Simulation summary

isolated slab with 6 metal-atom layers built from bulk ferroelectric Pca21 Hf$_{0.5}$Zr$_{0.5}$O$_{2}$ in the (010) orientation, polar axis c, Hf and Zr in alternate planes, 2×1 cell, bare, doped with 1 Sr for Hf and 1 O vacancy per 53 Å² cell, dopants in the outermost cation layer | PBEsol on r2SCAN+rVV10 geometries (remark: the same calculation in r2SCAN+rVV10 missed its lab check; includes a lasting rearrangement of the host with the dopants in the middle; includes a rearrangement of a face with the dopants in the middle) | segregation energy from the film's middle (negative if favorable): -1.032 eV per Sr